Calculated properties

Task: estimate the r2SCAN result for InAl6N7 in R3m.
Answer: lattice parameter a 3.146 Å, c 54.44 Å, ρ 4.000 g cm⁻³, average distance from each atom to its closest neighbor 1.898 Å, shortest bond length from Al to its first coordination sphere 1.856 Å and d_max from Al to its first coordination shell 1.920 Å

Q: What does r2SCAN+rVV10 give for ordered Mg0.4Cd0.4Zn0.2Se in I-4m2 (remark: doubtful: it includes the strain energy of another functional's geometry)?
A: The ΔH_f is -1.02 eV atom⁻¹.

Q: What does HSE06 give for WNi3Zn2 in P4/mmm?
A: The average DOS within approximately ±0.4 eV of the Fermi level is 0.375 states/eV per atom.

Q: What does BEEF-vdW give for WCu2 in P6/mmm (fixed TiCu2 cell) (remark: without LO-TO splitting)?
A: The top zone-centre optical mode is 245 cm⁻¹.

Q: What does vdW-DF give for LuCo4Au in F-43m?
A: The electron spin polarization in an energy window around E_F is -82.63 % and the largest local magnetic moment (spin contribution) is 1.454 μB.

Q: What does HSEsol+SOC give for YAu3P in I4mm?
A: The average DOS within approximately ±0.2 eV of the Fermi level is 0.249 states/eV per atom.

Task: estimate the PBEsol result for InGa5PBi5 in P3m1.
Answer: calculated band-gap energy 0.00 eV

Task: estimate the PBEsol result for ordered Cd0.5Hg0.25Zn0.25S in R3m (remark: doubtful).
Answer: static dielectric constant 12.5

Q: What does MACE-MPA-0 (machine-learned potential) give for BaAl2ZrO6 in P-3m1?
A: The ΔH_f is -2.93 eV atom⁻¹.

Task: estimate the PBEsol result for HfCuGeSi in P4/nmm (remark: without LO-TO splitting).
Answer: top zone-centre optical mode 353 cm⁻¹

Q: What does PBEsol give for MgLu2Zn in P4/mmm?
A: The elastic constant C13 is 49.33 GPa, the elastic constant C33 is 56.68 GPa, the elastic constant C44 is 54.57 GPa, the directionally averaged bare plasma frequency is 3.554 eV, the ħω_p,ab is 3.227 eV and the intraband plasma frequency ω_p (E ∥ c) is 4.131 eV.

Task: estimate the PET-OMAD-S (machine-learned potential) result for InGaBP3 in P63mc (-3% biaxial strain parallel to (0001)).
Answer: lowest zone-centre optic mode frequency (negative when imaginary) 40.71 cm⁻¹

Task: estimate the HSE06 result for CoZn3Te4 in P-42m.
Answer: ΔH_f -0.58 eV atom⁻¹

Task: estimate the r2SCAN result for SrTe in P63/mmc.
Answer: volume per atom 38.2 Å3/atom

Task: estimate the r2SCAN result for InSbF6 in C2/m (+1.5% shear deformation between [100] and [010]).
Answer: lowest zone-centre optic mode frequency (negative when imaginary) 47.45 cm⁻¹, mean high-frequency relative permittivity 2.594 and long-wavelength index of refraction (isotropic average) 1.611

Task: estimate the MACE-MPA-0 (machine-learned potential) result for Fe4HfSi3 in P4/mmm (-1% biaxial strain parallel to (001)).
Answer: lowest zone-centre optic mode frequency (negative when imaginary) 151.7 cm⁻¹